Calculated properties

cubic MgAl (space group Fd-3m) was studied in DFT-r2SCAN, where its density equals 2.272 g/cm³, its mean distance to the nearest neighbour equals 2.899 Å, its lattice constant a equals 6.694 Å and its mean distance from the Mg site to its 8 nearest neighbours equals 2.899 Å.
Within DFT-PBEsol, cubic Zr3CrN4 (space group Pm-3m) is found to have a density of 7.030 g/cm³, a mean distance to the nearest neighbour of 2.242 Å, a lattice constant a of 4.484 Å and a mean distance from the Cr site to its 6 nearest neighbours of 2.242 Å.
Within DFT-PBEsol, hcp La is found to have a density of 6.672 g/cm³, a mean distance to the nearest neighbour of 3.654 Å, a lattice constant a of 3.659 Å, a lattice constant c of 5.963 Å and a mean distance from the La site to its 12 nearest neighbours of 3.657 Å. When La (α, P63/mmc) is measured, the density is 6.17 g/cm³ (300 K).
cubic Mg3Al (space group Pm-3m) was studied in DFT-PBE, where its density equals 1.975 g/cm³, its mean distance to the nearest neighbour equals 3.097 Å, its lattice constant a equals 4.379 Å and its mean distance from the Mg site to its 12 nearest neighbours equals 3.097 Å.